Simulation summary

We ran r²SCAN on Ru3Ir (P63/mmc, hexagonal) and found that its density of states N(E) averaged over approximately EF ± 0.2 eV is 0.841 states/eV per atom.